According to GGA-PBEsol, Te-site Se in tetragonal Zr3Te (P4/mmm, tetragonal) (1 in 8) has a substitution energy E_sub of -0.20 eV. According to PET-OMAD-S (machine-learned potential), Sb substituting for Sn in Rh3BSn (I4/mcm) (1 in 6) has a substitution energy E_sub of 0.39 eV. According to revTPSS, As-site Sb in monoclinic Zn2Si2P3As (C2, monoclinic) (1 in 4) (remark: doubtful: it includes the strain energy of another functional's geometry) has a substitution energy E_sub of 0.87 eV. At the PET-MAD-S 1.6 (machine-learned potential) level, Mg-site Ca (next to 8 Pt and 4 Zn) in monoclinic ordered Mg0.75Zn0.25Pt (C2/m, monoclinic) (1 in 12) shows a substitution energy E_sub of 0.68 eV.